First-principles data

According to PBEsol on HSE06 geometries, the vacancy–boron complex ($\mathrm{Va_{Ga}}$–$\mathrm{B_{Ga}}$) in ZB GaAs (charge 0, spin 3/2, about Cs symmetry, nucleus: As with 1 B at 2.16 Å and 3 Ga at 2.49 Å, 3.47 Å from the atom with the most spin) (remark: the ground state is unsure; not a gapped ground state in this method) has an eQV_zz/h at the ⁷⁵As nucleus of 30.8 MHz and a Voronoi atomic spin population ρ of 0.039 electrons.